First-principles data

HSE06 hybrid DFT predicts that MoH$_2$Br$_8$ [C2/m] has a computed least direct gap of 1.09 eV, a computed band gap with spin-orbit coupling of 0.82 eV and a computed least direct gap with spin-orbit coupling of 0.92 eV.